Calculated properties

an O vacancy with added F near the interface of Si4O5N2 on Si(001), 0.6 Å into the Si from interface 2 | r2SCAN meta-GGA (remark: one site in one model; a nearby site is lower; a lower state of another sort isn't counted; not checked against measurements) | binding energy Eb (> 0 if bound) with respect to the F interstitial 5.3 Å deep in Si, for EF at the Si VBM: 1.37 eV | energy released on capture of an interstitial F atom from 5.3 Å inside the Si with the Fermi level midway between the VBM and CBM of Si: 1.51 eV | energy gained on trapping F from an interstitial site 5.3 Å deep in the Si with EF at the bottom of the Si conduction band: 1.79 eV